DFT results

SiHCl2* → SiCl2* + H* on Rh(100); rev-vdW-DF2 (remark: the saddle is mainly another motion than the bond's breaking); length of the breaking Si-H bond in the transition state 1.51 Å; magnitude of the imaginary frequency at the transition state in the rigid-slab approximation 57 1/cm; q_ads(TS), net Bader charge 0.08 e; zero-point energy correction to the forward activation energy -0.02 eV